* Li2SrTa2S7 (No. 139), 4 GPa: AM05 (remark: doubtful: the average over energy may be far from the value at the Fermi level itself, and can even change the other way) density of states within about 0.4 eV of the Fermi energy 0.162 states/eV per atom
* GaAlNAs (No. 25): r²SCAN density of states within about 0.4 eV of the Fermi energy 0.106 states/eV per atom
* ordered W0.5Mo1.5N (No. 8), (001)-plane biaxial strain: -1.5%: PW91 density of states within about 0.4 eV of the Fermi energy 0.619 states/eV per atom
* Ru11Ir (Pmm2): r²SCAN density of states within about 0.4 eV of the Fermi energy 0.781 states/eV per atom
* Ta4WTi2C7 (No. 8): WC density of states within about 0.4 eV of the Fermi energy 0.315 states/eV per atom
* Fe3Co2Ni7 (Amm2), +2% uniaxial strain along [001], other dimensions held: GGA-PBEsol density of states within about 0.4 eV of the Fermi energy 0.836 states/eV per atom, spin polarization near the Fermi level -52.26 %, largest local spin magnetic moment μ_spin 2.773 μ_B, axial stress under uniaxial loading (tensile positive) 7.341 GPa
* NaMo6Se8 (R-3): vdW-DF-cx density of states within about 0.4 eV of the Fermi energy 0.548 states/eV per atom
* Ti12In2TlSn (No. 187), uniaxial [0001] strain of +2.25%, laterally clamped: r2SCAN+SOC density of states within about 0.4 eV of the Fermi energy 1.082 states/eV per atom
* ZrPdNi2Si4 (Pm), +3% biaxial strain in the (001) plane: GGA-PBEsol density of states within about 0.4 eV of the Fermi energy 0.433 states/eV per atom, strain energy per atom 7.852 meV/atom, mean in-plane normal stress in the tension-positive convention 3.158 GPa
* Fe5B2Si (No. 140), (001)-plane biaxial strain: -2.4%: GGA-PBE density of states within about 0.4 eV of the Fermi energy 0.832 states/eV per atom, spin polarization near the Fermi level -40.39 %, largest local spin magnetic moment μ_spin 1.947 μ_B, mean in-plane normal stress in the tension-positive convention -8.291 GPa
* FeNi2 (No. 69): GGA-PBEsol density of states within about 0.4 eV of the Fermi energy 1.024 states/eV per atom, spin polarization near the Fermi level -49.37 %, largest local spin magnetic moment μ_spin 2.667 μ_B
* K2ScTa2O8 (No. 123): GGA-PBE density of states within about 0.4 eV of the Fermi energy 0.351 states/eV per atom
* Ta3W2Cr3N4 (P4mm), at 2 GPa: GGA-PBE density of states within about 0.4 eV of the Fermi energy 0.379 states/eV per atom
* W3VSe4Te4 (P3m1): rSCAN density of states within about 0.4 eV of the Fermi energy 0.129 states/eV per atom, spin polarization near the Fermi level -3.70 %, largest local spin magnetic moment μ_spin 1.046 μ_B
* TaW3S7Se (P3m1): GFN1-xTB (tight binding) density of states within about 0.4 eV of the Fermi energy 0.244 states/eV per atom
* NbWSSe3 (No. 156): GFN1-xTB (tight binding) (remark: doubtful: it relaxed to a cell whose proportions differ from the given one's by over 8%) density of states within about 0.4 eV of the Fermi energy 0.593 states/eV per atom
* Nb3WO8 (No. 71), under uniaxial strain of -0.5% in the [010] direction: GGA-PBEsol density of states within about 0.4 eV of the Fermi energy 0.459 states/eV per atom, strain energy per atom 0.511 meV/atom, axial stress under uniaxial loading (tensile positive) -2.650 GPa
* MgSc (R-3m): LDA density of states within about 0.4 eV of the Fermi energy 1.111 states/eV per atom
* HfTi2W3N6 (No. 156), (0001)-plane biaxial strain: -1%: r²SCAN density of states within about 0.4 eV of the Fermi energy 0.348 states/eV per atom, strain energy per atom 4.403 meV/atom, mean in-plane normal stress in the tension-positive convention -6.632 GPa
* Co2Ag3Cu11 (No. 156): GGA-PBE density of states within about 0.4 eV of the Fermi energy 0.655 states/eV per atom, largest local spin magnetic moment μ_spin 0.001 μ_B
* Cu2OSe (No. 187): GGA-PBEsol (remark: doubtful) density of states within about 0.4 eV of the Fermi energy 0.501 states/eV per atom, spin polarization near the Fermi level -13.08 %
* Ti4Pt3NiSi8 (No. 6): r²SCAN density of states within about 0.4 eV of the Fermi energy 0.519 states/eV per atom
* copper(II) oxide (No. 225): LDA density of states within about 0.4 eV of the Fermi energy 0.683 states/eV per atom, highest Gamma-point phonon wavenumber of the calculated cell 410.3 1/cm
* NbTi3O8 (No. 25), (100)-plane biaxial strain: +4.5%: r²SCAN density of states within about 0.4 eV of the Fermi energy 0.522 states/eV per atom, strain energy per atom 42.86 meV/atom, mean in-plane normal stress in the tension-positive convention 8.381 GPa